Calculated properties

With r²SCAN+rVV10, we obtain for orthorhombic BaSrMnS3 (space group Pnma, No. 62) an electron mass parallel to the b-axis of 0.46 m_0, an effective electron mass in the a direction of 0.87 m_0 and a me*[001] of 1.0 m_0. Calculations on monoclinic Y6Cu2C (space group P21/c, No. 14) with r2SCAN meta-GGA yield a formation enthalpy of -0.23 eV per atom. Calculations on SrEu2SbBr3 (space group P4/mmm) with r²SCAN+rVV10 yield a mean Bader basin volume V_Bader of Sr of 20.1 Å³, a mean Bader basin volume V_Bader of Eu of 22.5 Å³, a mean Bader basin volume V_Bader of Sb of 51.3 Å³ and a mean Bader basin volume V_Bader of Br of 43.3 Å³. Calculations on ScTiN2 (space group R-3m) with r2SCAN meta-GGA yield a lightness (L*) of 51, a CIE a* of 5, a CIELAB b* of 1 and a CIELAB chroma of 5. Calculations on orthorhombic CaMg2Cu (space group Cmcm, No. 63) with r2SCAN meta-GGA yield a plasma frequency of 4.94 eV, an rms electron group velocity at EF of 6.50 ×10⁵ m/s, a ρ0λ product of 14.3 ×10⁻¹⁶ Ω m², a minimum plasma frequency of 3.96 eV, a highest plasma frequency ωp in any direction of 5.41 eV and an electrical resistivity times electron mean free path (ρ·λ) for transport along the best axis of 12.1 ×10⁻¹⁶ Ω m². Calculations on orthorhombic Rb5ThF9 (space group Cmc21, No. 36) with r2SCAN meta-GGA yield a Rb 4p orbital occupancy per atom of 6.0, an occupied Rb 4p band centre relative to the VBM of -7.41 eV, a Th 6d orbital occupancy per atom of 1.2, an occupied Th 6d band centre relative to the VBM of -2.24 eV, a Th 5f orbital occupancy per atom of 0.6 and an occupied Th 5f band centre relative to the VBM of -1.49 eV. With r2SCAN meta-GGA, we obtain for tetragonal HfNiCuSi2 (space group I-4m2, No. 119) a reflectance trough wavelength of 740 nm and a dip reflectance of 47 %. Calculations on Sc2PoS2 (space group Immm) with r²SCAN+rVV10 yield an average volume per atom of 25.6 Å^3/atom. With r2SCAN meta-GGA, we obtain for ZrCu2Al2 (space group P4/nmm) an imaginary part of the interband dielectric function at 3 eV of 15 and an imaginary part of the interband dielectric function at 5 eV of 10. Calculations on monoclinic CaW2O6 (space group C2/m, No. 12) with HSE06 hybrid DFT yield a theoretical electronic band gap of 1.78 eV. Calculations on monoclinic In8Ga2Bi (space group C2/m, No. 12) with r2SCAN meta-GGA yield a mean Bader basin volume V_Bader of In of 26.0 Å³, a mean Bader basin volume V_Bader of Ga of 21.5 Å³ and a mean Bader basin volume V_Bader of Bi of 33.6 Å³. Calculations on CaZnNiF6 (space group P42nm) with HSE06 hybrid DFT yield a max abs(m) in Ni atomic spheres of 1.77 μB. Calculations on monoclinic Cm5O4(SeO3)2Cl3 (space group C2/m, No. 12) with r2SCAN meta-GGA yield a theoretical smallest direct band-gap energy Eg,dir of 3.11 eV. Calculations on Sc6CSe3S2 (space group C2/m) with r2SCAN meta-GGA yield a shear modulus of 66.6 GPa, a Young's modulus E of 163 GPa, a negative ratio of transverse to axial strain of 0.22, a ρ_calc of 4.43 g/cm^3, a bulk modulus B of 98.1 GPa and an AU of 0.23. With r²SCAN+rVV10, we obtain for rhombohedral Rb2ScGaI6 (space group R-3, No. 148) an average partial charge on rubidium by Bader partitioning of 0.86 e, an average partial charge on scandium by Bader partitioning of 1.80 e, an average partial charge on gallium by Bader partitioning of 0.59 e and an average partial charge on iodine by Bader partitioning of -0.68 e. Calculations on CsMnSe2 (space group Immm) with r²SCAN+rVV10 yield a VB1–VB2 splitting in the spin channel of the VBM of 0.02 eV. With r2SCAN meta-GGA, we obtain for tetragonal BiCu2O4 (space group I41/a, No. 88) an effective mass of electrons in the (001) plane of 1.9 m_0 and a me*[001] of 0.93 m_0. Calculations on CaIrO3 (space group P6322) with r2SCAN meta-GGA yield a zz component of the Ca electric-field-gradient tensor in its principal axis system of -0.68 ×10²¹ V/m², a ηQ(Ca) of 0.00, an unsigned quadrupole coupling constant (QCC) of Ca of 0.667 MHz, a maximum calcium nuclear quadrupole resonance (NQR) frequency of 0.143 MHz, a zz component of the O electric-field-gradient tensor in its principal axis system of -10.6 ×10²¹ V/m² and a ηQ(O) of 0.07. Calculations on monoclinic CuAu8Ge2 (space group C2/m, No. 12) with r2SCAN meta-GGA yield a zz component of the Cu electric-field-gradient tensor in its principal axis system of -4.24 ×10²¹ V/m², a ηQ(Cu) of 0.41, an unsigned quadrupole coupling constant (QCC) of Cu of 22.6 MHz, a maximum copper nuclear quadrupole resonance (NQR) frequency of 11.6 MHz, a zz component of the Ge electric-field-gradient tensor in its principal axis system of 0.71 ×10²¹ V/m² and a ηQ(Ge) of 0.24. With r2SCAN meta-GGA, we obtain for orthorhombic Ta4Ni9Cu3 (space group Pmm2, No. 25) a lightness (L*) of 78, a CIE a* of 0.00, a CIELAB b* of -2 and a CIELAB chroma of 2. Calculations on rhombohedral Tl4Y3NpS8 (space group R-3m, No. 166) with r²SCAN+rVV10 yield a shortest Y–S distance of 2.75 Å, a shortest Np–S distance of 2.80 Å and a shortest Tl–S distance of 3.19 Å. Calculations on tetragonal ZrNbAl6 (space group P4/mmm, No. 123) with r2SCAN meta-GGA yield a mean Bader basin volume V_Bader of Zr of 16.3 Å³, a mean Bader basin volume V_Bader of Nb of 20.7 Å³ and a mean Bader basin volume V_Bader of Al of 16.0 Å³. Calculations on HfCrRuGa (space group F-43m) with r²SCAN with spin–orbit coupling yield a Hf orbital magnetic moment (spin quantization axis along a) of -0.017 μB, a Cr orbital magnetic moment (spin quantization axis along a) of -0.041 μB and a Ru orbital magnetic moment (spin quantization axis along a) of 0.010 μB. Calculations on hexagonal Zr4SnAsN2 (space group P-6m2, No. 187) with r2SCAN meta-GGA yield a formation enthalpy of -1.37 eV per atom. With r²SCAN+rVV10, we obtain for tetragonal SnTe2 (space group I-42d, No. 122) an elastic constant C11 of 26.3 GPa, an elastic constant C12 of 6.6 GPa, an elastic constant C13 of 17.6 GPa, an elastic constant C33 of 32.6 GPa, an elastic constant C44 of 17.8 GPa and an elastic constant C66 of 12.1 GPa. Calculations on monoclinic Sc3AuGe3 (space group C2/m, No. 12) with r2SCAN meta-GGA yield a volume-normalised absorption cross-section of a small spherical particle in water over 400–700 nm of 13 μm²/μm³ and a volume-normalised absorption cross-section of a small spherical particle in water over 700–1350 nm of 6.3 μm²/μm³. With r²SCAN+rVV10 shifted to the HSE06 gap, we obtain for trigonal Ra3TeSe2 (space group P-3m1, No. 164) an energy at which direct absorption first reaches 1 per micrometre of 2.88 eV, a theoretical blueshift of the absorption onset from the bandgap of 0.22 eV, an energy at which direct absorption first reaches 10 per micrometre of 3.25 eV, a direct contribution to the absorption coefficient at 589 nm of 0.00 per μm and a theoretical maximum power conversion efficiency of a 0.5 μm thick solar cell from direct absorption of 5.5 %. Calculations on YMnB (space group P4/nmm) with r²SCAN+rVV10 yield a bulk modulus B0 of 80 GPa. With r2SCAN meta-GGA, we obtain for La4Pt2Cu5 (space group P2/m) an imaginary part of the interband dielectric function at 3 eV of 12 and an imaginary part of the interband dielectric function at 5 eV of 6.3. Calculations on hexagonal Ca7H12Cl2 (space group P-6, No. 174) with r2SCAN meta-GGA yield a dE_g/dP of 37.4 meV/GPa, a theoretical ∂Eg/∂(ln V) of -1.84 eV, a theoretical V(∂Eg^dir/∂V) of -0.66 eV and a bulk modulus B of 49.2 GPa. Calculations on trigonal KLiPuCl6 (space group P-31c, No. 163) with r²SCAN+rVV10 yield a magnetic moment per atom of 0.00 Bohr magnetons per atom. With r2SCAN meta-GGA, we obtain for tetragonal Ti10PtSb5 (space group I422, No. 97) a reflectance trough wavelength of 530 nm and a dip reflectance of 40 %.